Simulation summary

Q: What does DFT-PBEsol give for Ba3CaSn2Bi2 (space group Fmmm) (remark: doubtful: the cell and its end members may not have kept one structure)?
A: The ΔE_mix vs. P4/mmm Ca₂SnBi and P4/mmm Ba₂SnBi is 33.23 meV/atom.

Q: What does DFT-PBEsol give for BaCa₃Sn₂Bi₂ (space group Fmmm) (remark: doubtful: the cell and its end members may not have kept one structure)?
A: The ΔE_mix vs. P4/mmm Ca₂SnBi and P4/mmm Ba₂SnBi is 43.28 meV/atom.